Computed values

low-density a-InGaZnO$_4$ (ρ = 4.75 g/cm³), Zn atom (neighbours O at 1.90, 1.94, 1.95 and 2.25 Å; nearest metal Ga at 3.06 Å; 2.4 Å from the defect) at interstitial H (charge +1; as a hydroxyl; nearest metals Zn at 2.4 Å, Zn at 2.4 Å, Ga at 2.7 Å, In at 2.9 Å and Zn at 3.4 Å) by HSE06 ΔSCF on r²SCAN geometries (remark: not checked against measurements; a learned potential made the glass; without the cell's charged background, about 0.2 eV higher per unit of positive charge) -> Zn 2p binding energy relative to the average for zinc in the defect-free film 0.22 eV
zinc blende Ga0.75Sc0.25N with B on 8.33% of the cation sites, stress-free, one quasi-random Ga32Sc12B4N48 cell by r²SCAN+rVV10 (remark: not checked against measurements) -> cell length a 4.530 Å
zincite (zinc oxide), fluorine-copper pair (F$_\text{O}$–Cu$_\text{Zn}$), most stable geometry for each charge state by HSE06 (remark: not checked against measurements) -> charge-state +1 relaxation volume, Fermi level pinned to the valence band edge 5.8 Å3, Ω$_{rel}$ for q = +1 with E$_F$ at the conduction-band minimum 8.4 Å3, linear strain dependence of the formation energy under in-plane biaxial tension on (001), defect charge +1, Fermi level pinned at the valence band edge -109 meV/%, minimum ∂E$_{form}$/∂ε over orientations, uniaxial tension along [100] with lateral relaxation, charge state +1, Fermi level at E$_v$ -41 meV/%, maximum strain derivative of the defect formation energy over orientations, uniaxial tension along [100], charge state +1, Fermi level at the VBM -26 meV/%
added Ir atom in a-SiN:H (H content 20 at.%), net charge +3, Fermi energy at midgap, cell average over ground-state sites by DD-PBE0 on r²SCAN geometries (remark: not checked against measurements; the glass is a bond-switching model; the glass settled further in some cells) -> incorporation energy relative to an isolated Ir atom -0.63 eV
Cl occupying the oxygen site in amorphous 1:2:1 In-Ga-Zn oxide by HISS (remark: a learned potential made the glass; not checked against measurements; the sites that gave a value needn't be typical) -> site-to-site standard deviation of the oxygen vacancy filling energy (from ½Cl$_2$, charge 0 → +1, E$_F$ at the conduction band minimum) 0.63 eV, site-to-site standard deviation of the oxygen vacancy filling energy (from ½Cl$_2$, charge +2 → +1, E$_F$ at the conduction band minimum) 0.50 eV
gaseous Co(C5Me5)2 by PBE0-D3(BJ) -> shortest Co-C distance, centre to ligand 2.060 Å, maximum Co-C distance between the central atom and its ligands 2.127 Å, intrinsic atomic orbital (IAO) charge of the central Co atom 0.89 e, q$_{Bader}$(Co), central atom 0.72 e
an adlayer of NH3 on Mo/Si-terminated tetragonal MoSi2(110), 1.25 nm² cell by optB88-vdW//rev-vdW-DF2 (remark: not checked against measurements) -> mean adsorption energy per adsorbate at 0.8 per nm² (negative values mean binding) -1.19 eV, mean adsorption energy per adsorbate at 3.2 per nm² (negative values mean binding) -1.04 eV
bare Cu(111), reaction Hf(NEtMe)4 → C12H31HfN4* + H* (by C-H scission; Hf(NEtMe)4 = tetrakis(ethylmethylamido)hafnium) at a full inhibitor layer of 3-hexyne (bound by hexyne → C6H9* + ½ H2; 2.7 per nm²), less one molecule per cell,, 1.48 nm² cell, gas at 10 Pa by transition-state theory on r²SCAN+rVV10 (remark: not checked against measurements; a product has no bond to the surface, and might desorb; assumes that the H is carried off; the inhibitors move aside, over an unknown barrier; with estimated vibrations) -> log10 of the site-normalized net reaction rate in s⁻¹ at 150 °C, with competing channels neglected -5.0, log10 of the site-normalized net reaction rate in s⁻¹ at 250 °C, with competing channels neglected -4.9, log10 of the site-normalized net reaction rate in s⁻¹ at 350 °C, with competing channels neglected -4.8
gas-phase bond fission of SiH$_2$Cl yielding SiHCl + H by B2GP-PLYP-D3(BJ)//ωB97X-D3(BJ) (remark: not checked against measurements) -> BDE at 0 K 2.51 eV
the gas-phase dissociative ionization e⁻ + i-C3F7I → i-C3F7 + I⁺ + 2 e⁻, parent molecule: heptafluoro-2-iodopropane by r²SCAN-D4//ωB97X-D3(BJ) -> thermochemical threshold at 0 K 12.37 eV
pristine p(2×2)-reconstructed Si(100) with buckled dimers, C atom (bonded to 2 O, and to Si of the surface) of intact adsorbed CO2, coverage 0.85 × 10¹⁴ cm⁻² by PBEsol ΔSCF on r²SCAN+rVV10 geometries (remark: not checked against measurements; less sure, as electrons probably drifted into a level that the hole pulls down) -> ΔE$_B$(C 1s) relative to C bound to 2 O in CO$_2$(g) -5.30 eV
reaction TiI4* + Al* → TiI3* + AlI* on Al-terminated γ-TiAl(110) by harmonic transition-state theory on rev-vdW-DF2 (remark: this method missed its lab check on barriers; an adsorbed state has a lower form, perhaps behind a barrier; DFT didn't follow the whole path) -> common logarithm of the rate constant of the forward reaction in s⁻¹ per site, at 200 °C and unit coverages 11.1, common logarithm of the rate constant of the forward reaction in s⁻¹ per site, at 300 °C and unit coverages 11.2, common logarithm of the rate constant of the forward reaction in s⁻¹ per site, at 400 °C and unit coverages 11.3